| Formula | Symmetry | System | Functional | Remark | Strain normal to the (001) plane [%] |
|---|---|---|---|---|---|
| stannite CdCu2SiTe4 | - | under biaxial strain of +1% in the (001) plane | HSE06 | - | -1.205 |
| Cs2P2SO5 | Imm2 | under biaxial strain of +2% in the (001) plane | r2SCAN | - | -1.212 |
| CdMgSi2P4 | I-4 | under biaxial strain of +2.4% in the (001) plane | HSE06 | - | -3.244 |
| Al2AgNaS4 | I-4 | under biaxial strain of +2% in the (001) plane | HSE06 | - | -3.360 |
| ordered GaP0.2As0.8 | I-4m2 | under biaxial strain of +0.8% in the (001) plane | HSE06 | - | -0.681 |
| NiSc2Mg2 | I4/mmm | under biaxial strain of +1% in the (001) plane | r2SCAN | - | -1.068 |
| GaAuNi2 | P4/mmm | under biaxial strain of -1.2% in the (001) plane | r2SCAN | - | 1.563 |
| tetragonal GaAgS2 | - | under biaxial strain of -1.5% in the (001) plane | r2SCAN | - | 2.211 |
| chalcopyrite MgSiAs2 | - | under biaxial strain of +1.5% in the (001) plane | HSE06 | - | -2.171 |
| Ag2In | Cmcm | +1.5% biaxial strain in the (001) plane | r2SCAN | doubtful: the k-mesh, or the interpolation on it, may be too coarse | -1.261 |
| chalcopyrite CuInS2 | I-42d | +3% biaxial strain in the (001) plane | HSE06 | - | -3.812 |
| Hg2SnSiAs4 | I-4 | -1% biaxial strain in the (001) plane | r2SCAN | - | 1.183 |
| ordered Mg0.2Cd0.8Te | I-4m2 | under biaxial strain of -3% in the (001) plane | HSE06 | - | 3.823 |
| LiHg2BSe4 | I-4 | -1.5% biaxial strain in the (001) plane | r2SCAN | - | 1.813 |
| Ag2ZnSnS4 | I-42m | +1.5% biaxial strain in the (001) plane | HSE06 | - | -1.828 |
| AlCd2AgTe4 | I-42m | under biaxial strain of -1.5% in the (001) plane | HSE06 | - | 1.932 |
| tetragonal scheelite NbLuO4 | - | under biaxial strain of +0.5% in the (001) plane | r2SCAN | - | -0.321 |
| SiC | P42/mnm | under biaxial strain of +1.6% in the (001) plane | r2SCAN | - | -0.442 |
| Zn2YGe | P4/mmm | under biaxial strain of +0.8% in the (001) plane | r2SCAN | - | -0.441 |
| GaLiSeS | I212121 | under biaxial strain of -0.75% in the (001) plane | r2SCAN | - | 0.909 |
| scheelite-type WBaO4 | I41/a | under biaxial strain of +2% in the (001) plane | r2SCAN | - | -1.979 |
| Co8Pd | I4/mmm | under biaxial strain of +1% in the (001) plane | r2SCAN | - | -1.271 |
| HgZnSeTe | P3m1 | under biaxial strain of -3% in the (001) plane | r2SCAN | - | 2.094 |
| Al3Co4Ge | P4/mmm | under biaxial strain of -3% in the (001) plane | PBEsol | - | 4.178 |